Simulation summary

B3LYP-D4/C-PCM predicts that the second transition state in the aqueous cleavage of the Ti-O bond of TiF3-OSi(OH)3 (a cluster model of a silicate of Ti) by H2O2 (keeping its O-O bond) (3 further explicit waters, etchant at 1 mol/L, a path on which the metal first binds the new group; at this point: H transfer) has a Ti-O distance (bond to the leaving group) of 1.802 Å and a magnitude of the imaginary frequency of 524 cm-1.